[PET-OMAD-S+D3(BJ) (machine-learned potential)] Mo4Se4TeS3 (Cm, No. 8), +3% uniaxial strain along [100], other dimensions held: energy relative to the unstrained cell = 4.025 meV/atom, uniaxial stress, positive in tension = 2.119 GPa